Computed values

With r²SCAN+rVV10 with HSE06 band edges, we obtain for RbTmO2 (10-11) with a Hf2Ge (101) overlayer (remark: this method failed a lab check: a barrier's change between two metals on one substrate; 4f levels left out) a ΦBn of 0.31 eV and a ΦBp of 4.80 eV. With r²SCAN with HSE06 band edges, we obtain for the interface between NiGe and N-terminated diamond (001) (remark: this method failed its lab check) a ΦBn of 2.90 eV and a ΦBp of 2.40 eV. Calculations on the interface between Eu and InP (001) with r²SCAN with HSE06 band edges (remark: this method failed a lab check: a barrier's change between two contacts on one III–V crystal; this method failed a lab check: a barrier's change between two nitrides or other such compounds on Si or Ge) yield a ΦBn of -0.05 eV and a ΦBp of 1.39 eV. With r²SCAN+rVV10 with HSE06 band edges, we obtain for an Al (111) contact to ML MoTe2 (remark: this method failed a lab check: a barrier's change between two contacts, against spectra) a ΦBn of 0.448 eV and a ΦBp of 0.928 eV. Calculations on Au2Ga on F-terminated diamond(001) with r²SCAN with HSE06 band edges (remark: this method failed its lab check) yield a ΦBn of 1.52 eV and a ΦBp of 3.77 eV. With r²SCAN with HSE06 band edges, we obtain for the interface between LaZn5 and 6H-SiC (0001) (remark: this method failed its lab check) a ΦBn of 0.88 eV and a ΦBp of 2.03 eV. Calculations on CuPN2 (101) with a HfN (100) overlayer with r²SCAN+rVV10 with HSE06 band edges (remark: this method failed a lab check: a barrier's change between two metals on one substrate) yield a ΦBn of 1.81 eV and a ΦBp of 1.48 eV. Calculations on NiSb2 on O-terminated diamond(111) with r²SCAN with HSE06 band edges (remark: this method failed its lab check) yield a ΦBn of 4.26 eV and a ΦBp of 1.03 eV. Calculations on the interface between BePd and AlGaN2 (000-1) with r²SCAN with HSE06 band edges (remark: this method failed its lab check) yield a ΦBn of 1.90 eV and a ΦBp of 2.28 eV. Calculations on amorphous Al0.7Lu0.3O0.91N0.39 on GaN with r²SCAN with hybrid band edges (remark: a learned potential made the glass; this method failed a lab check: barrier for electrons) yield an electron tunneling barrier of 1.542 eV. Calculations on type-B NiSi2(111)/Si(111) contact with Pd dopant on the interfacial Ni site (1.95×10¹⁴ atoms/cm²) with DFT-r2SCAN (remark: another sort of site lies lower; an idealized interface; this method failed its lab check) yield an n-type Schottky barrier height of 0.65 eV and a valence-band Schottky barrier of 0.13 eV. Calculations on TiAl(101) on SnO2(101) (rutile structure) with r²SCAN+rVV10 with HSE06 band edges (remark: the interface didn't stay intact) yield a ΦBn of 0.04 eV. Calculations on amorphous AlTaO4 on GaAs with r²SCAN with hybrid band edges (remark: a learned potential made the glass; this method failed its lab check) yield an electron tunneling barrier of 1.61 eV and a hole tunneling barrier of 3.52 eV. Calculations on ε-GaSe (0001) with an Ir (100) overlayer with r²SCAN+rVV10 with HSE06 band edges (remark: this method failed a lab check: a barrier's change between two metals on one substrate) yield a ΦBn of 0.79 eV and a ΦBp of 0.99 eV. Calculations on P63/mcm Y5Ge3(0001) on P63/mmc InSe(0001) with r²SCAN+rVV10 with HSE06 band edges (remark: this method failed a lab check: a barrier's change between two metals on one substrate) yield a ΦBn of 0.83 eV and a ΦBp of 0.29 eV. With r²SCAN+rVV10 with HSE06 band edges, we obtain for monolayer α-In2Se3 (tetrahedral In down) on Bi(0001) (remark: this method failed a lab check: a barrier's change between two contacts, against spectra) a ΦBn of 0.361 eV and a ΦBp of 1.177 eV.